First-principles data

r2SCAN predicts that Ca3MoN3 [P63/m] has an incompressibility of 51 GPa.
Boltzmann equation in the hybrid HSE06 gives CuAlSi2As4 [I-4] (temperature: 300) a Tr(κ_ph)/3 at 300 K at the HSE06 level of 29.2 W m-1 K-1, a min. principal κ_L (300 K, BTE, HSE06) of 26.78 W m-1 K-1, a highest-to-lowest directional ratio of lattice thermal conductivity κ_l at 300 K obtained by solving the BTE with HSE06 of 1.13, an avg. phonon linewidth/frequency (300 K, BTE, HSE06) of 0.51 % and a HSE06 BTE fraction of phonon thermal conductivity arising from intermode tunneling at 300 K of 0.35 %.
r2SCAN predicts that Pd8Ge [I4/mmm] has a ΔE_f of -0.17 eV atom⁻¹.
r2SCAN predicts that ScCr2Nb3O12 [P2/c] has a theoretical density of 5.22 g/cm^3, an energy above the lowest-energy combination of other phases of 0 meV per atom and an atomization energy per atom of 6.51 eV atom⁻¹.
r2SCAN+U, of the electrons alone, at long wavelengths predicts that TiV2O7 [Cc] has an index of refraction of 2.194 and a double refraction of 0.011.
rev-vdW-DF2 predicts that HfMoTe2Se2 [P-3m1] has a theoretical density of 7.59 g/cm^3, an energy above the lowest-energy combination of other phases of 19 meV per atom and a N(E_F) of 0.10 per eV per atom.
DD-RSH-CAM with spin-orbit coupling gives tetragonal perovskite rubidium tantalate [P4mm] a theoretical energy gap of 4.49 eV.
r2SCAN predicts that Pt2HfO6 [Cmmm] has a ΔE_f of -1.63 eV atom⁻¹.
HSE06 predicts that CoIrSb6 [C2/m] (temperature: 300, grain: 50) has a Γ_4ph/Γ_total of heat-carrying modes (300 K, BTE, HSE06) of 2.7 %, a Λ_50 at 300 K (phonon BTE, HSE06) of 271.3 nm and a proportion of κ_lat remaining with grain-boundary scattering in 50 nm grains at 300 K (HSE06 hybrid functional) of 25 %.
HSE06 gives NbNOF6 [P4_2cm] a theoretical energy gap of 5.39 eV.
r2SCAN+rVV10 predicts that the (210) surface of SiPF7 [P213] has an ionization potential (IP) of 8.03 eV.
r2SCAN+rVV10 predicts that Cd2SiTe4 [Pc] has a ΔE_f of -0.33 eV atom⁻¹.